When a gold dopant on a hafnium site (AuHf) in monoclinic hafnium oxide (P2₁/c) (M_tot = 0 μ_B at q = -3, M_tot = 1 μ_B at q = -4) is calculated with DD-r²SCAN (remark: it has rearranged away from the named sites; one charge is never the lowest (negative U); the host also self-traps holes; such values missed their lab check), the PL FWHM (0 K, hole capture, initial charge -4) is 0.50 eV.